Simulation summary

When cubic ZnS (F-43m) with I/(I+S) = 6.25% (1.6×10²¹ cm⁻³) (periodic array of neutral dopants, at the undoped r2SCAN lattice, no spin-orbit coupling) is calculated with HSE06 on r²SCAN geometries (remark: not checked against measurements; the sampled k-points may miss some valleys), the Fermi level position above the CBM (pristine host, same electron density, compensating jellium) is 1.279 eV.
We ran DFT (r2SCAN) on Zn$_2$SnO$_4$ (P$_{4122}$) doped with 1.5×10^21 cm^-3 Cl on O sites (3.12% substitution) (periodic array of neutral dopants, site beside 3 Zn and 1 Sn, at the undoped r2SCAN lattice, site symmetry 1, no spin-orbit coupling) (remark: not checked against measurements) and found that its rigid-band E$_F$ − E$_{CBM}$ of the pure host at equal electron concentration is 1.380 eV and its electronic density of states at E$_F$ from the undoped band structure, rigidly filled with the same number of conduction electrons is 2.2e+21 per eV per cm³.
We ran TASK on r²SCAN geometries on R3m-phase InGaZnO$_4$ doped on the Zn site at Y/(Y + Zn) = 11.1 at.% (1.4×10²¹ Y atoms/cm³) (crystal with Ga and Zn in separate layers, periodic array of neutral dopants, at the undoped r2SCAN lattice, no spin-orbit coupling) (remark: not checked against measurements) and found that its Fermi level position above the CBM (pristine host, same electron density, compensating jellium) is 1.262 eV.
We ran TASK on r²SCAN geometries on InSb (F-43m) with S on 3.12% of the Sb sites (4.5×10²⁰ cm⁻³) (periodic array of neutral dopants, at the undoped r2SCAN+rVV10 lattice, no spin-orbit coupling) (remark: not checked against measurements; the sampled k-points may miss some valleys) and found that its Fermi level position above the CBM (pristine host, same electron density, compensating jellium) is 0.991 eV.
We ran LAK on r²SCAN geometries on MgZnO$_2$ in space group Pmc2₁ with 3.12% Nb substitution on the Zn sublattice, 6.6×10²⁰ cm⁻³ (ordered alloy, periodic array of neutral dopants, at the undoped r2SCAN lattice, no spin-orbit coupling) (remark: not checked against measurements) and found that its rigid-band E$_F$ − E$_{CBM}$ of the pure host at equal electron concentration is 0.740 eV and its electronic density of states at E$_F$ from the undoped band structure, rigidly filled with the same number of conduction electrons is 1.6e+21 per eV per cm³.
When MgZnO2 (Pmc21) with Nb on 6.25% of the Mg sites (1.3×10²¹ cm⁻³) (ordered alloy, periodic array of neutral dopants, at the undoped r2SCAN lattice, no spin-orbit coupling) is calculated with TASK on r²SCAN geometries (remark: not checked against measurements), the rigid-band E$_F$ − E$_{CBM}$ of the pure host at equal electron concentration is 1.021 eV and the electronic density of states at E$_F$ from the undoped band structure, rigidly filled with the same number of conduction electrons is 2.3e+21 per eV per cm³.
We ran LAK on r²SCAN geometries on MgZnO2 (Pmc21) with Si on 3.12% of the Mg sites (6.6×10²⁰ cm⁻³) (ordered alloy, periodic array of neutral dopants, at the undoped r2SCAN lattice, no spin-orbit coupling) (remark: not checked against measurements; the Fermi level is uncertain) and found that its Fermi level position with respect to the conduction band edge (E$_F$ − E$_c$) is 1.086 eV.
We ran LAK on r²SCAN geometries on cubic BN (F-43m) with O/(O+N) = 1.56% (1.3×10²¹ cm⁻³) (periodic array of neutral dopants, at the undoped r2SCAN lattice, no spin-orbit coupling) (remark: not checked against measurements) and found that its Fermi level position above the CBM (pristine host, same electron density, compensating jellium) is 0.468 eV.